Q: What does PBEsol ΔSCF on r²SCAN+rVV10 geometries give for a surface O atom (bonded to Al, and to Mo of the adsorbate; 2.1 Å below the adsorbate-free surface's top heavy atom) beside intact adsorbed MoF6 on amorphous Al2O3 surface with OH at an areal density of 7.2 nm⁻² (coverage 0.90 × 10¹⁴ cm⁻²) (remark: its lab check passed, but had no case like this; one small patch, and a learned potential made the glass; the surface is metastable, as it has a lower form; includes a rearrangement of the slab; at best metastable, as a reacted form is lower; a bond of the surface opens)?
A: The BE(O 1s) relative to E_vac of the surface prior to adsorption (single-line experimental calibration) is 536.65 eV and the O 1s CLS relative to the substrate component is 0.61 eV.

Q: What does HSE06 give for a C DB backed by three Si atoms near the 4H-SiC(0001)/Al2O3 interface (1.0 Å deep in 4H-SiC, interface 2, C-face (000-1) 4H-SiC/Al2O3) (remark: one site in one model)?
A: The total spin moment in charge state 0 is 1 Bohr magnetons, the nearest-neighbour distance of the C atom (C–Si), q = 0 is 1.845 Å, the IAO partial charge on C (charge state 0) is -0.82 e and the highest Hirshfeld atomic spin density, on C, q = 0 is 0.58 Bohr magnetons.

Q: What does r2SCAN give for the bcc-Mo(110)/B1-TiN(001)/bcc-Mo(110) trilayer with 2 atomic layers of TiN (films in order from the bottom, supercell of 7/5/7 surface cells, strained ≤ 2.6% to match, close-packed rows of each film at 9° then 9° to those of the film below) (remark: an idealized interface)?
A: The interfacial interlayer distance at the lower Mo/TiN interface is 2.14 Å, the shortest Mo–N interatomic distance at the lower Mo/TiN interface is 2.11 Å and the shortest Mo–Ti interatomic distance at the lower Mo/TiN interface is 2.53 Å.

Q: What does HSE06 (partly with r²SCAN force constants) + T-matrix and Boltzmann transport give for Fe in an interstitial position in c-silicon (charge state +1, 3 unpaired electrons, free-carrier scattering neglected, defect concentration 1 × 10²⁰ cm⁻³) (remark: the same calculation in r2SCAN missed its lab check on dopants that give free carriers; leaves out scattering by the defect's spin or reorientation; rough, as its electronic state depends on the k-points)?
A: The lattice contribution to thermal conductivity at 300 K including boundary scattering with L_b = 20 nm is 13.4 W/(m·K), the lattice contribution to thermal conductivity at 300 K including boundary scattering with L_b = 100 nm is 25.3 W/(m·K) and the lattice contribution to thermal conductivity at 300 K including boundary scattering with L_b = 1000 nm is 39.6 W/(m·K).

Q: What does LC-ωPBE-D3(BJ)/SMD//B3LYP-D4 give for W–O bond cleavage in WO2(OH)-OWO2OH (a cluster model of WO3) by HF in aqueous solution (3 addl. explicit H2O, 1 M etchant, alt. path (not lowest found), ligand association at the metal first) (remark: this method missed its lab check; the metal has fewer neighbors than in many solids, so may react far more easily than its film; the metal may hold too few waters; ωB97M-V's barriers on metals are below measured ones; forms with a further bridge, which can be much lower, were left out)?
A: The largest free energy barrier at 25 °C measured from the reactants or any preceding minimum is 49.4 kJ/mol.

Task: estimate the harmonic transition-state theory on optB88-vdW//rev-vdW-DF2 result for the surface reaction CH3NH(a) → CH3N(a) + H(a) on the N termination of ε-TaN(10-11) (remark: the same calculation in rev-vdW-DF2 missed its lab check on barriers).
Answer: log₁₀ of the forward rate constant k_f (s⁻¹) at 200 °C 5.8, log₁₀ of the forward rate constant k_f (s⁻¹) at 300 °C 7.1, log₁₀ of the forward rate constant k_f (s⁻¹) at 400 °C 8.0 and log10 k_b (s⁻¹ per site, unit coverages) at 300 °C -0.6

Q: What does RPBE give for the C54 TiSi2(001) / rock-salt TiN(001) junction (stack reads bottom to top, 7-to-15 surface-cell matching with strain ≤ 1.5%, crystal-to-crystal rotation of close-packed rows 2°, lattice constants a < b < c) (remark: the same calculation in r2SCAN missed its lab check; an idealized interface; a lower structure may exist)?
A: The work of adhesion between TiSi2 (bottom) and TiN (top) is 0.93 J m-2.

Task: estimate the PBEsol + Landauer transport result for molybdenum on the Sc sublattice at the Σ5 (210)[001] symmetric tilt grain boundary in L1₂-ordered Al3Sc (boundary loaded with 2.68 solute atoms per nm²) (remark: the same calculation in r2SCAN missed its lab check on pure metals' clean boundaries; may not be converged).
Answer: added area-specific resistance vs. the undoped boundary 0.71 fΩ m², resistance-area product 2.19 fΩ m², average reflection probability R 55.9 % and area-normalized Landauer conductance 0.2554 ×10¹⁵ S/m²

Task: estimate the a mean-field microkinetic model on rev-vdW-DF2 (worse than guessing on published processes) result for thermal (plasma-free) ALD of Mo on Mo(110), MoO2F2 + CO chemistry (doses: 10 Pa for 2 s then 100 Pa for 10 s, with 5 s purges) (remark: this model missed its lab check; saturation is unsure, as dense layers rebuild the surface; no growth of Mo, with solid MoO2 favoured; that may be false, as this functional puts deposition too far uphill; not yet steady).
Answer: net Mo GPC at 100 °C 0.0078 atoms/nm²

Q: What does ωB97M-V/SMD//B3LYP-D4 give for the aqueous cleavage of the Si-O bond of Si(OH)3-OB(OH)3⁻ (a cluster model of borosilicate glass) by H3PO4 (3 further explicit waters, etchant at 1 mol/L, associative path) (remark: this method missed its lab check)?
A: The gas-phase ΔE_el part of the activation Gibbs energy at 25 °C is 38.7 kJ/mol, the continuum solvation term of the activation Gibbs energy ΔG‡ at 25 °C is 20.6 kJ/mol, the ΔZPE‡ at 25 °C is -4.8 kJ/mol, the thermal enthalpy correction to ΔG‡ (excluding ZPE) at 25 °C is -3.0 kJ/mol and the entropic contribution (−TΔS‡) to the Gibbs free energy of activation at 25 °C is 7.5 kJ/mol.

Q: What does ωB97M-V//ωB97X-D3(BJ) give for gaseous ReH3 (name: rhenium trihydride) (remark: the ion may have a lower form)?
A: The Re 5d character of the added electron's orbital in the geometry-optimised anion is 58 %, the Re 6s character of the added electron's orbital in the geometry-optimised anion is 36 % and the rms radius of the added electron's orbital at the anion equilibrium geometry is 1.8 Å.

Q: What does HSE06-D3//r²SCAN+rVV10 give for WCl5 on an a-Si3N4 slab with 4.3 NH2 and 4.3 NH per nm² (coverage 0.86 × 10¹⁴ cm⁻², molecular state) (remark: not checked against measurements; one small patch, and a learned potential made the glass; the surface is metastable, as it has a lower form; a bond of the surface opens)?
A: The adsorption energy, negative when adsorption is favourable is -2.61 eV.